Computed values

GGA-PBEsol predicts that BeSiAs2 (Amm2) has a bulk elastic modulus of 79 GPa.
rVV10 predicts that FeGe2C6P6 (#147) (constrained to the FePb2C6P6 lattice) has a Voigt–Reuss–Hill shear modulus of 7.52 GPa, an E_VRH of 17.32 GPa, a single-crystal elastic constant C11 of 21.50 GPa, a single-crystal elastic constant C12 of 2.99 GPa and a single-crystal elastic constant C13 of 4.55 GPa.